Simulation summary

crystal & symmetry & case & method & remark & result \\
\hline
LaFeSi & P4/nmm & (100) surface, 8.1 Å film & vdW-DF-C09 & - & DOS near E_F (about ±0.2 eV) 1.265 states/eV per atom \\
Ti₃Sn & Cmcm & - & r2SCAN+rVV10 & - & DOS near E_F (about ±0.2 eV) 0.842 states/eV per atom \\
MgPb2 & P-6m2 & (11-20) surface, 3.5 Å film & PBE+D3 & doubtful & DOS near E_F (about ±0.2 eV) 0.434 states/eV per atom \\
PtNiSi₂ & Pmc2₁ & - & DFT-PBE & - & DOS near E_F (about ±0.2 eV) 0.231 states/eV per atom \\
YVSi₂ (010) surface & Pmc2₁ & 10.8 Å thick film & DFT-PBE & - & DOS near E_F (about ±0.2 eV) 0.868 states/eV per atom \\
B2 NiAl & Pm-3m & (110) surface, 6.1 Å film & DFT-PBE & - & DOS near E_F (about ±0.2 eV) 0.495 states/eV per atom \\
HgMgS2 & P4/mmm & (110) surface, 10.7 Å film & DFT-PBEsol & doubtful & DOS near E_F (about ±0.2 eV) 0.163 states/eV per atom \\
HfTiC₂ (110) surface & P4/mmm & 6.7 Å thick film & DFT-PBEsol & - & DOS near E_F (about ±0.2 eV) 0.207 states/eV per atom \\
Ti₂NbN₃ & I4/mmm & - & DFT-PBEsol & - & DOS near E_F (about ±0.2 eV) 0.419 states/eV per atom \\
D03 Fe3Ga & Fm-3m & (110) surface, 6.0 Å film & DFT-PBEsol & - & DOS near E_F (about ±0.2 eV) 0.922 states/eV per atom; DOS spin polarization near E_F -47.90 %; largest on-site spin moment 2.416 μ_B \\
HfIr₃ & Pm3̄m & - & DFT-PBEsol & - & DOS near E_F (about ±0.2 eV) 0.674 states/eV per atom; mean carrier speed at the Fermi energy 5.089 10⁵ m/s \\
LiC6 & P6/mmm & (10-10) surface, 7.5 Å film & DFT-PBEsol & - & DOS near E_F (about ±0.2 eV) 0.319 states/eV per atom \\
TiNbO₄ & - & film with its surfaces parallel to the (100) planes, approximately 10 Å in thickness, {110}-oriented with respect to the parent tetragonal axes & AM05 & - & DOS near E_F (about ±0.2 eV) 0.429 states/eV per atom \\
B2 CoAl & Pm-3m & (110) surface, 10.0 Å film & DFT-PBE & - & DOS near E_F (about ±0.2 eV) 0.588 states/eV per atom \\
LaI2 & I4/mmm & sheet, 1 layer & revPBE & - & DOS near E_F (about ±0.2 eV) 0.310 states/eV per atom \\
MnP-type PtSi & - & - & RPBE & - & DOS near E_F (about ±0.2 eV) 0.245 states/eV per atom \\
orthorhombic Cu₂GeSe₃ (010) surface & Imm2 & 11.9 Å thick film & DFT-PBE & doubtful & DOS near E_F (about ±0.2 eV) 0.155 states/eV per atom \\
AuCu2 & P-3m1 & (11-20) surface, 5.4 Å film & PBE+D3(BJ) & - & DOS near E_F (about ±0.2 eV) 0.365 states/eV per atom \\
IrInBi & F4̄3m & - & DFT-PBEsol & - & DOS near E_F (about ±0.2 eV) 0.460 states/eV per atom; mean carrier speed at the Fermi energy 6.877 10⁵ m/s \\
CeZnSbO (100) surface & P4/nmm & 6.1 Å thick film & DFT-PBEsol & doubtful & DOS near E_F (about ±0.2 eV) 1.598 states/eV per atom \\
Ta₂WMo₃ (010) surface & Amm2 & 4.6 Å thick film & DFT-r2SCAN & doubtful & DOS near E_F (about ±0.2 eV) 1.180 states/eV per atom \\
MnP-type PtGe & Pnma & (010) surface, 5.5 Å film & DFT (LDA) & - & DOS near E_F (about ±0.2 eV) 0.462 states/eV per atom \\
RuCuAl₂ & Cmme & - & DFT (LDA) & - & DOS near E_F (about ±0.2 eV) 0.491 states/eV per atom \\
LaMnAs & P4/nmm & - & DFT-PBEsol & - & DOS near E_F (about ±0.2 eV) 0.708 states/eV per atom; DOS spin polarization near E_F -76.64 %; arithmetic mean of the Voigt and Reuss shear moduli 26.69 GPa; VRH Young's modulus 69.01 GPa; stiffness matrix element C11 148.1 GPa; stiffness matrix element C12 54.26 GPa \\
LuNi₂B₂C (100) surface & I4/mmm & 5.2 Å thick film & DFT-PBE & - & DOS near E_F (about ±0.2 eV) 0.575 states/eV per atom \\
MoFe (010) surface & Cmme & 4.2 Å thick film & DFT-PBE & - & DOS near E_F (about ±0.2 eV) 1.058 states/eV per atom; DOS spin polarization near E_F -28.53 %; largest on-site spin moment 2.604 μ_B \\
Ni₃Sn₂Bi₂ (001) surface & C2/m & 10.4 Å thick film & DFT (LDA) & - & DOS near E_F (about ±0.2 eV) 0.560 states/eV per atom \\
MoPt2-type VPt2 & Immm & - & PW91+SOC & - & DOS near E_F (about ±0.2 eV) 0.750 states/eV per atom; mean carrier speed at the Fermi energy 4.162 10⁵ m/s \\
WRuO4 & Cmmm & (100) surface, 13.5 Å film & DFT-PBEsol & - & DOS near E_F (about ±0.2 eV) 0.534 states/eV per atom \\
PdAuSn2 & P-3m1 & - & DFT-PBE & - & DOS near E_F (about ±0.2 eV) 0.334 states/eV per atom; mean carrier speed at the Fermi energy 9.938 10⁵ m/s \\
δ′-NbN (101̄0) surface & P6₃/mmc & 5.2 Å thick film & DFT (LDA) & - & DOS near E_F (about ±0.2 eV) 0.763 states/eV per atom \\
CuO & P42/mmc & (101) surface, 5.0 Å film & DFT-PBEsol & - & DOS near E_F (about ±0.2 eV) 0.628 states/eV per atom \\